Crystal & Symmetry & Method & Remark & Mixing energy relative to Ti$_{3}$NbN and Ti$_{3}$NbC in the Pm$\bar{3}$m structure [meV/atom] \\
\hline
Nb$_{2}$Ti$_{6}$CN & Fm$\bar{3}$m, No. 225 & AM05 & doubtful: it includes the strain energy of another functional's geometry & -7.975 \\